- an isolated pair of neutral Be and Rb atoms, lowest electronic state found, spin-unrestricted: scalar-relativistic CCSD(T) (remark: unlike r2SCAN's) N_α − N_β at R = 1.6 Å 1, N_α − N_β at R = 1.8 Å 1
- NH2/H-terminated AlN(10-10) (one NH2 on each surface Al, one H on each surface N), band of the wag of NH2 bonded to Al (mixed with the torsion of NH2 bonded to Al; 5 modes per cell) at the reacting site before the step N-H* + HfCl4 → N-HfCl3* + HCl, supercell cross-section 0.9 nm²: r²SCAN+rVV10 (remark: less sure, as it couples to atoms that were held) band composition (share of the assigned motion) 58 %
- gas-phase reaction Sn(NMe2)4 + H2O → Sn(NMe2)3(OH) + HNMe2: transition-state theory on ωB97M-V//PBE0-D3(BJ) (remark: not checked against measurements; the reactants first form a complex; the barrier from the reactants' complex may be much higher) log10 of the pseudo-first-order rate coefficient (s⁻¹) at 200 °C under 100 Pa of the co-reactant 2.7, log10 of the pseudo-first-order rate coefficient (s⁻¹) at 300 °C under 100 Pa of the co-reactant 2.7, log10 of the pseudo-first-order rate coefficient (s⁻¹) at 400 °C under 100 Pa of the co-reactant 2.8
- bare (010) surface of β-Ga2O3, reaction Ga* + HfCl4(g) → [1 Hf in Ga's place, with 1 Cl adsorbed]* + GaCl3(g) at a top Ga atom (originally bonded to 3 O), 1.37 nm^2 surface supercell: HSE06-D3(BJ)//r²SCAN+rVV10 (remark: not checked against measurements; the surface is metastable, as it has a lower form) reaction energy ΔE of the surface conversion -2.39 eV
- diamond cubic Si, Au_Si-B_Si complex, charge +1, spin 1/2, about C3v symmetry, nucleus: Si with 3 Si at 2.35 to 2.37 Å and 1 Au at 2.51 Å, 4.09 Å from the atom with the most spin, mean of 3 alike: DFT-HSE06 (remark: sensitive to the k-mesh; rough, as it's sensitive to the k-mesh; the isotropic part lacks core polarization) isotropic hyperfine constant a(²⁹Si) -13.8 MHz, anisotropic part b of the silicon-29 hyperfine interaction (where A∥ = a + 2b) -4.50 MHz
- ZrCl4 adsorbed on the bare (0001) facet of Co, not dissociated, surface concentration 1.19E14 cm-2: rev-vdW-DF2 (remark: the same calculation in r2SCAN+rVV10 missed its lab check) E_ads (negative for stable adsorption) -2.18 eV
- free-standing (101) slab of polar orthorhombic (Pca21) HfO2 with 8 cation layers, polar along c, added F⁻/H⁺ ion pairs at 1 per 36 Å² cell, anion on the positive face and cation on the negative: r²SCAN+rVV10 (remark: not checked against measurements) film-center polar displacement along the bulk polar direction divided by the bulk polar displacement 111 %, magnitude of the in-plane relative cation–anion displacement in the middle of the slab 0.219 Å, out-of-plane cation displacement relative to the anions at the slab centre (towards the positive face) 0.231 Å
- gas-phase reaction InH2(NEt2) → InH3 + EtN=CHMe: CCSD(T)//PBE0-D3(BJ) (remark: not checked against measurements) Δ‡H at 298 K (one step) 124.5 kJ/mol
- gaseous GeCl3(NEtMe)⁻, doublet, anion of: trichloro(ethylmethylamino)germane: ωB97X-D3(BJ) shortest Ge–Cl bond length (central atom to ligand) 2.257 Å, largest Ge–Cl separation between centre and ligand 2.387 Å, distance between the germanium and nitrogen atoms 1.856 Å, smallest angle between two Ge–Cl bonds at the same Ge atom 99 deg, ∠(Cl–Ge–Cl)_max 148 deg, θ_min(Cl–Ge–N) 99 deg
- gas-phase reaction ZrCp2(NMe2)2 → ZrCp2H(NMe2) + MeN=CH2: transition-state theory on ωB97M(2)//PBE0-D3(BJ) (remark: not checked against measurements) lg(k∞/s⁻¹) at T = 200 °C -9.7, lg(k∞/s⁻¹) at T = 300 °C -5.7, lg(k∞/s⁻¹) at T = 400 °C -2.9
- the gas-phase dissociative electron attachment e⁻ + WFCl5 → WFCl4⁻ + Cl: ωB97M-V//ωB97X-D3(BJ) (remark: not checked against measurements; far from the other functionals) reaction threshold energy from thermochemistry at 0 K -1.39 eV
- bare Mo(110), reaction Ta(NtBu)(NMe2)3 → C10H26N4Ta* + H* (by C-H scission; Ta(NtBu)(NMe2)3 = (tert-butylimido)tris(dimethylamido)tantalum), 1.12 nm² cell, gas at 10 Pa: transition-state theory on rev-vdW-DF2//r²SCAN+rVV10 (remark: this method missed its lab check on sticking probabilities; crowded by its periodic images; with estimated vibrations) common logarithm of the net per-site reaction rate in s⁻¹ at 150 °C, competition from other reactions ignored 4.1, common logarithm of the net per-site reaction rate in s⁻¹ at 250 °C, competition from other reactions ignored 4.1, common logarithm of the net per-site reaction rate in s⁻¹ at 350 °C, competition from other reactions ignored 4.0, common logarithm of the net per-site reaction rate in s⁻¹ at 450 °C, competition from other reactions ignored 4.0
- bare alpha-Al2O3 (0001), C atom (in C4H10Ga; bonded to 3 H and C; C-C 1.54 Å) of reacted GaEt3 (split into C4H10Ga (on Al and O) and C2H5 (on Al)), adsorbed at a surface density of 0.73 × 10¹⁴ per cm²: PBEsol ΔSCF on r²SCAN+rVV10 geometries (remark: not checked against measurements; other products may be lower) shift in carbon 1s binding energy from that of carbon bonded to 3 H and one C in gaseous triethylgallium (TEG) -0.35 eV
- the aqueous equilibrium [Cu(H2O)4]⁺ + C5H7O2⁻ ⇌ [Cu(C5H7O2)(H2O)] + 3 H2O, ligand, in any protonation state: acetylacetonate: DLPNO-CCSD(T)/CBS//B3LYP-D4 plus ωB97M-V/SMD solvation with no outer waters (remark: the same calculation in ωB97M-V/SMD missed its lab check; the method's mean absolute error on like measurements is 9.5 log units) log10 of the complex formation constant at 25 °C 13.3
- scission of chemisorbed C2H5 into adsorbed CH3CH and adsorbed H on CsCl-type RuSi(110) with Ru/Si termination: rev-vdW-DF2 (remark: not checked against measurements) ΔE of reaction with adsorbates at infinite separation 0.38 eV
- amorphous SiO2 with 4.1 OH per nm², reaction [C2H3O2]* + TiCl4 → Cl* + [C2H3O2]TiCl3 at a full inhibitor layer of acetic acid (bound by AcOH + OH* → C2H3O2* + H2O; 3.4 per nm²), less one molecule per cell,, 1.45 nm² cell, gas at 10 Pa: transition-state theory on ωB97M-V//r²SCAN+rVV10 (remark: not checked against measurements; an unconfirmed saddle; one patch of a glass that a learned potential made; the slab has a lower form; with estimated vibrations) log10 of the forward rate constant from the adsorbed state (s⁻¹) at 250 °C -0.8
- bare TiN(100), surface Ti atom (bonded to 6 N; 2.2 Å below the surface's top heavy atom; one of 13 alike): r²SCAN+rVV10 shortest Ti-N bond distance 2.11 Å, largest bonded Ti–N distance 2.16 Å
- gaseous MoCl2(NCMe)⁺, quartet, rearranged, cation of: (acetonitrile)dichloromolybdenum: ωB97X-D3(BJ) Hirshfeld partial charge on molybdenum 0.76 e, Hirshfeld net atomic charge on each chlorine -0.08 e, Hirshfeld atomic spin population of molybdenum 2.64, unpaired spin population on each chlorine from Hirshfeld analysis 0.12
- 4H-SiC (P63mc, #186), As_Si-v_C complex, 4H polytype, charge +2, spin 1/2, on the hexagonal site of C and the hexagonal site of Si, about C3v symmetry, nucleus: Si with 4 C at 1.87 to 1.93 Å, 5.33 Å from the atom with the most spin, mean of 6 alike: DFT-HSE06 N↑ − N↓ in the atom's Voronoi cell 0.002 electrons
- CHNH on Al-terminated θ-CuAl2(001): rev-vdW-DF2 shortest C-Al distance (adsorbate C, surface Al) 2.05 Å, shortest N-Al distance (adsorbate N, surface Al) 1.85 Å, intramolecular C–H bond length of the adsorbed species 1.10 Å, intramolecular C–N bond length of the adsorbed species 1.42 Å, intramolecular N–H bond length of the adsorbed species 1.02 Å
- Si2N2O (Cmc21, #36), v_N-v_Si complex, charge +1, spin 1, about C1 symmetry, nucleus: N with 1 N at 1.40 Å and 2 Si at 1.82 to 1.95 Å, 5.05 Å from the atom with the most spin: DD-PBE0 on HSE06 geometries ¹⁴N Fermi contact hyperfine constant 12.0 MHz, axial part b of the ¹⁴N hyperfine interaction (A∥ = a_iso + 2b) 12.7 MHz, N↑ − N↓ in the atom's Voronoi cell 0.477 electrons
- Pd at the Σ5 (310)[001] symmetric tilt grain boundary in fcc Cu, most stable site, one solute atom per 0.81 nm²: DFT-r2SCAN shortest Pd-Cu distance from the solute 2.63 Å, atoms-in-molecules (AIM) charge of the Pd solute atom -0.27 e, volume of the Voronoi polyhedron around the Pd solute 14.5 Å³
- non-crystalline InGaZnO4 formed by cooling at 3 kelvin per picosecond, In atom (bonded to 5 O; 3.83 Å from the defect) at interstitial H (charge -1; as H on metal; nearest metals In at 1.7 Å, Zn at 2.5 Å, Ga at 2.7 Å, Ga at 2.7 Å and Ga at 3.6 Å): HSE06 on r²SCAN geometries (remark: such values missed their lab check, which had only other elements; a learned potential made the glass; usually not the lowest form at this charge; includes a lasting rearrangement of the glass) C_Q(¹¹⁵In) 378 MHz
- single Pd atom on unsupported graphene with a six-carbon pore, one hexagon in size, whose 6 pore-edge atoms are substituted by N, where the atom settles on the sheet: r²SCAN+rVV10 (remark: this method missed its lab check) distance of the atom from the monolayer mid-plane 0.00 Å